Calculated properties

Q: What does r2SCAN give for PdAu3Al (C2/m)?
A: The compression modulus is 145 GPa.

Q: What does r2SCAN give for YScPt4Si2 (Amm2)?
A: The R at λ = 450 nm is 50 %, the R at λ = 550 nm is 49 %, the R at λ = 633 nm is 47 % and the R at λ = 650 nm is 47 %.